Au2 Cu1 Zn1 (space group P4/mmm, #123) by SOGGA → near-Fermi-level density of states (DOS, window half-width ≈ 0.2 eV) 0.277 states/eV per atom, elastic constant C11 169.2 GPa, elastic constant C12 161.9 GPa, elastic constant C13 165.7 GPa, elastic constant C33 160.0 GPa, elastic constant C44 77.70 GPa
BaAs3 (space group C2/m), +1.6% biaxial strain in the (001) plane by r²SCAN (remark: without LO-TO splitting) → highest optical phonon frequency at Γ 248 1/cm